DFT results

formula	case	method	remark	electromechanical coupling kt² [%]
wurtzite AlN with La on 8.33% of the cation sites, with the dopants filling adjacent basal planes in turn	stress-free, Al44La4N48 cell	HSE06	the same calculation in r2SCAN+rVV10 missed its lab check	7.5
Gd-doped wurtzite Al0.75Sc0.25N with Gd on 8.33% of cation sites	fully relaxed Al32Sc12Gd4N48 supercell, one special quasi-random structure	HSE06	the same calculation in r2SCAN+rVV10 missed its lab check	17.0
wurtzite AlN with Ca on 6.25% of the cation sites and compensating vacancies on 2.08% of the N sites	stress-free, one quasi-random Al45Ca3N47 cell	LDA	the same calculation in r2SCAN+rVV10 missed its lab check	15.6
(Zn, Ti)-codoped w-GaN with Zn on 16.7% and Ti on 16.7% of cation sites	(0001) thin film under -2% biaxial strain, one quasirandom Ga32Zn8Ti8N48 supercell	r²SCAN	not checked against measurements	0.7
wurtzite AlN with Mg on 16.7% of the cation sites and Ta on 8.33% of the cation sites	(0001) film at -2% biaxial strain, one quasi-random Al36Mg8Ta4N48 cell	r²SCAN	the same calculation in r2SCAN+rVV10 missed its lab check	5.4
Y-doped wurtzite GaN with Y on 8.33% of cation sites	(0001) thin film under -1% biaxial strain, one quasirandom Ga44Y4N48 supercell	r2SCAN+rVV10	not checked against measurements	2.6
Sc-doped wurtzite GaN with Sc on 8.33% of cation sites	(0001) thin film under +2% biaxial strain, one quasirandom Ga44Sc4N48 supercell	r²SCAN	not checked against measurements	4.8
Gd-doped wurtzite GaN with Gd on 8.33% of cation sites	(0001) thin film under -3% biaxial strain, one quasirandom Ga44Gd4N48 supercell	r2SCAN+rVV10	not checked against measurements	0.7
(Zn, Ta)-codoped w-GaN with Zn on 8.33% and Ta on 4.17% of cation sites	fully relaxed Ga42Zn4Ta2N48 supercell, one special quasi-random structure	r²SCAN	not checked against measurements	1.7
wurtzite AlN with Ca on 8.33% of the cation sites and Si on 8.33% of the cation sites	(0001) film at -3% biaxial strain, one quasi-random Al40Ca4Si4N48 cell	PBEsol	the same calculation in r2SCAN+rVV10 missed its lab check	2.9
Er-doped wurtzite GaN with Er on 41.7% of cation sites	fully relaxed Ga28Er20N48 supercell, one special quasi-random structure	PBEsol	not checked against measurements	13.3
wurtzite GaN with Mg on 16.7% of the cation sites and Zr on 16.7% of the cation sites	stress-free, one quasi-random Ga32Mg8Zr8N48 cell	LDA	not checked against measurements	11.4